Simulation summary

crystal	symmetry	system	functional	result
NbP6O12	#148	+1.2% (0001) biaxial strain	r2SCAN+D3(BJ)	N(E) within ~0.4 eV of EF 0.282 states/eV per atom; strain energy 0.057 meV atom⁻¹; average in-plane stress (tensile positive) 0.443 GPa
vanadium gallium sulfide V2GaS4	#141	+2% [110] uniaxial strain, lateral dimensions fixed	PBEsol	N(E) within ~0.4 eV of EF 0.634 states/eV per atom; maximum local spin moment 1.833 μ_B; strain energy 3.086 meV atom⁻¹; tension-positive uniaxial stress 2.644 GPa
calcium indium oxide CaIn5O8	#216	under an applied pressure of 15 GPa	HSE06	N(E) within ~0.4 eV of EF 0.072 states/eV per atom
Y6AsS4	#63	-	r2SCAN	N(E) within ~0.4 eV of EF 0.546 states/eV per atom
Cr2OTeBr2	Pmmn	at 1 GPa	r2SCAN+rVV10	N(E) within ~0.4 eV of EF 0.362 states/eV per atom; spin polarisation of the electronic states near the Fermi level 80.95 %; maximum local spin moment 3.193 μ_B
Ag6AsPTe8	#6	-	MS0	N(E) within ~0.4 eV of EF 0.218 states/eV per atom
barium calcium ruthenium sulfide Ba3CaRu2S9	#164	-	r2SCAN	N(E) within ~0.4 eV of EF 0.715 states/eV per atom
intermetallic TiPt9Cu2	#123	-	PBEsol	N(E) within ~0.4 eV of EF 0.879 states/eV per atom
Ti2TaAlIr4Pt8	#42	-	PBEsol	N(E) within ~0.4 eV of EF 0.474 states/eV per atom
Ba3Ag3Cd2InGe6	#22	-	LDA	N(E) within ~0.4 eV of EF 0.270 states/eV per atom
HfNb3O8	R-3m	+1% biaxial strain in the (0001) plane	PBEsol	N(E) within ~0.4 eV of EF 0.564 states/eV per atom; strain energy 1.750 meV atom⁻¹; average in-plane stress (tensile positive) 3.031 GPa
WSbS5	#15	-	r2SCAN+SOC	N(E) within ~0.4 eV of EF 0.356 states/eV per atom